First-principles data

We ran ωB97X-D3(BJ) on the gas-phase ligand exchange Rh(Me-amd)(CO)2 + BH3 → RhH(CO)2 + BH2N(C(CH3)(NCH3))(CH3) (Me-amd: N,N'-dimethylacetamidinate) and found that its ΔS of reaction at 1 bar and 298 K is 41.8 J/(mol K).
When the oxidative addition Rh(CH2CHCH2)(CO)2(g) + HBr(g) → RhH(CH2CHCH2)Br(CO)2(g) is calculated with ωB97X-D3(BJ) (remark: the path may end in a higher isomer of the product), the ΔS of reaction at 1 bar and 298 K is -156.0 J/(mol K) and the vibrational zero-point term in Δ_rH is 13.0 kJ mol⁻¹.
We ran ωB97X-D3(BJ) on the gas-phase ligand exchange SiH3N(CH3)2 + SiH(CH3)3 → SiH4 + Si(CH3)3(N(CH3)2) and found that its ΔS of reaction at 1 bar and 298 K is -22.3 J/(mol K) and its vibrational zero-point term in Δ_rH is -4.5 kJ mol⁻¹.
When the gas-phase abstraction Al(CH3CH(CH3)O)(CH3)2 + NH2 → Al(CH3CH(CH3)O)(CH2)(CH3) + NH3 is calculated with ωB97X-D3(BJ), the ΔS of reaction at 1 bar and 298 K is -5.3 J/(mol K) and the vibrational zero-point term in Δ_rH is 6.9 kJ mol⁻¹.
We ran PBE0-D3(BJ) on the gas-phase reaction [InMeCl2]2 → 2 InMeCl2 and found that its reaction entropy ΔS_r (298 K, 1 bar) is 186 J/(mol K).
When the gas-phase abstraction Al(C2H5)3 + F → Al(C2H4)(C2H5)2 + HF is calculated with ωB97X-D3(BJ), the ΔS of reaction at 1 bar and 298 K is 10.1 J/(mol K) and the vibrational zero-point term in Δ_rH is -7.5 kJ mol⁻¹.
We ran ωB97X-D3(BJ) on the gas-phase oxidative addition Ir(acac)(COD) + CH3CH2I → Ir(C2H5)(acac)(COD)I (acac: acetylacetonate, cod: 1,5-cyclooctadiene) and found that its ΔS of reaction at 1 bar and 298 K is -200.8 J/(mol K) and its vibrational zero-point term in Δ_rH is 10.3 kJ mol⁻¹.
When the gas-phase protolysis SiF2(CH3)2 + HF → SiF3CH3 + CH4 is calculated with ωB97X-D3(BJ), the ΔS of reaction at 1 bar and 298 K is -9.3 J/(mol K) and the vibrational zero-point term in Δ_rH is 4.6 kJ mol⁻¹.